free-standing monolayer ZrNCl (β) | dielectric-dependent range-separated hybrid r2SCAN | theoretical band gap 3.88 eV
gaseous ZnHF⁻, doublet, anion of: fluorohydridozinc | ωB97X-D3(BJ) | Hirshfeld charge on the Zn atom -0.22 e | Hirshfeld charge on the H atom -0.26 e | Hirshfeld charge on the F atom -0.52 e | Hirshfeld spin population on the Zn atom 0.83 | Hirshfeld spin population on the H atom 0.12 | Hirshfeld spin population on the F atom 0.05
reaction of HBr with Ga(OH)₂(H₂O)–NHGa(OH)₂(H₂O) (model compound for GaN) that cleaves the Ga–N linkage in aqueous solution, explicit solvation by 3 extra waters, 1 molar etchant in preassociated form, bond from metal to entering group formed first | ωB97M-V/SMD//B3LYP-D4 (remark: this method missed its lab check; the metal has fewer neighbors than in many solids, so may react far more easily than its film; the metal may hold too few waters; ωB97M-V's barriers on metals are below measured ones; forms with a further bridge, which can be much lower, were left out) | Gibbs energy barrier at 25 °C (largest rise from the reactants or any minimum reached first) 56.8 kJ/mol | log10 of the Eyring rate per bond in s⁻¹ (25 °C, 1 mol/L of preassociated etchant) 2.8
reaction Pt(MeCp)* + H* → Pt* + MeCpH* on Si-terminated PtSi(011) (axes b < a < c), MeCpH: 1-methylcyclopentadiene | harmonic transition-state theory on RPBE//rev-vdW-DF2 (remark: the saddle is only one stage's, and another may be higher; DFT didn't follow the whole path; the saddle is mainly another motion than the bond's breaking) | log10 of the forward rate constant in s⁻¹ (200 °C, per site at unit coverages) -7.5 | log10 of the forward rate constant in s⁻¹ (300 °C, per site at unit coverages) -4.2 | log10 of the forward rate constant in s⁻¹ (400 °C, per site at unit coverages) -2.0 | log10 of the backward rate constant in s⁻¹ (300 °C, per site at unit coverages) -0.2
nitrogen-on-oxygen substitutional defect in amorphous indium-gallium-zinc oxide (In:Ga:Zn molar ratio of 10:1:1), O site originally coordinated by three In atoms at 2.07, 2.10 and 2.16 Å | HSE06 hybrid DFT (remark: a learned potential made the glass; not checked against measurements, and a related check on crystals missed; the RPA puts such levels lower in energy; one site in one model) | transition level below conduction band (+1/-1) 0.17 eV
gas-phase dissociative electron attachment e⁻ + TiCpH3 → TiH3⁻ + Cp | ωB97M-V//ωB97X-D3(BJ) (remark: not checked against measurements; unsure, as CCSD(T) disagrees) | thermochemical threshold energy at 0 K 2.59 eV
one Co atom on free-standing monolayer InSe with one Se vacancy in the upper face | RPBE on r2SCAN+rVV10 geometries (remark: not checked against measurements) | barrier to pass through the sheet from its deepest site 2.00 eV
the reaction Al(C2H5)(Cp)* → Al(C2H5)* + (Cp)* on Al/Co-terminated CoAl(110) | harmonic transition-state theory on r2SCAN+rVV10//rev-vdW-DF2 (remark: the same calculation in rev-vdW-DF2 missed its lab check on barriers; the slab's lower magnetic state isn't used) | log10 of the forward rate constant in s⁻¹ (200 °C) 7.0 | log10 of the forward rate constant in s⁻¹ (300 °C) 8.2 | log10 of the forward rate constant in s⁻¹ (400 °C) 9.0 | log10 of the backward rate constant in s⁻¹ (300 °C, per site at unit coverages) 9.5
gaseous LaCl2(SMe), name: dichloro(methanethiolato)lanthanum | ωB97X-D3(BJ) | shortest La-Cl distance (center to ligand) 2.601 Å | longest La-Cl distance (center to ligand) 2.619 Å | La-S distance 2.645 Å | Cl-La-Cl angle 121 degrees | smallest Cl-La-S angle 118 degrees | largest Cl-La-S angle 121 degrees
zinc-blende GaP (F-43m), B on P's site, charge -2, no free-carrier scattering, 1e20 defects/cm³ | r2SCAN + T-matrix and Boltzmann transport (remark: this method missed its lab check on dopants that give free carriers; the defect's scattering is probably a little low) | reduction of the lattice thermal conductivity at 300 K 21 % | added thermal resistivity at 300 K 2.5 m K/kW
bare Rh(111) surface, ordered monolayer of the thiol C12H26S (R-SH → RS* + ½ H2, R = dodecyl) | rev-vdW-DF2 (remark: this kind of calculation missed its lab check) | packing density with the lowest energy per molecule (out of 4.02, 4.6 and 5.36) 4.02 molecules/nm²
clean Si(100)-p(2×2) with buckled dimers, reaction GeH4 → GeH3* + H*, 1.18 nm² surface unit cell | optB88-vdW//r2SCAN+rVV10 (remark: not checked against measurements) | reaction energy (from the separated reactants to the adsorbed products) -2.23 eV